Calculated properties

With HSE06-D3//r2SCAN+rVV10, we obtain for atomic F adsorbed on α-cristobalite SiO2(101) with 4.9 single silanols per nm² (coverage 0.61 per nm², reacted: HF (with H from the surface, unbound)) (remark: the same calculation in r2SCAN+rVV10 missed its lab check; other products may be lower) a reactive adsorption energy from the gas (negative if exothermic) of -1.03 eV.

With RPBE-D3//r2SCAN+rVV10, we obtain for acetic acid adsorbed on Si(100)-(2×1), with one OH and one H on each dimer, and every OH on the same side of the row (coverage 0.85 per nm², reacted: 1 of its O on 1 Si, 1 of its C on 1 Si, inserted into a surface bond, and in the surface 1 Si-Si bond opened) (remark: not checked against measurements; other products may be lower) a reactive adsorption energy from the gas (negative if exothermic) of -0.50 eV.